[r2SCAN] C6H12S2 (P-1) (remark: doubtful): electron effective mass m* = 3.76 mₑ
[HSE06] PbCd3SeTe3 (Pmm2), +1% biaxial strain in the (001) plane, other dimensions held (remark: doubtful): m_h* (harmonic average over directions) = 0.871 mₑ
[r2SCAN] MgNb2O6 (P-31m), on the lattice of MgV2O6 (remark: doubtful): electron effective mass m* = 1.43 mₑ
[EV93] AgBi2CuO4 (P-6m2), on the lattice of Y2CuAgO4: electron effective mass m* = 0.43 mₑ
[PBEsol] Ni5MgAs (P4/mmm): electronic density of states near the Fermi level (within about 0.2 eV) = 0.924 states/eV per atom
[HSE06] Fe8MnNi3 (Pmmm), at 7.5 GPa: atomic volume = 11.7 Å³ per atom
[rVV10] CFN (P4/nmm): lowest zone-centre optic mode frequency (negative when imaginary) = 59.24 cm⁻¹
[PBEsol] AlMn2W (P4/mmm): mass density = 10.60 g cm⁻³, average nearest-neighbor distance ⟨d_NN⟩ = 2.531 angstrom, length of lattice vector a = 2.954 angstrom, lattice parameter c = 5.754 angstrom, mean distance d_avg of the 14 nearest atoms from the Al site = 2.710 angstrom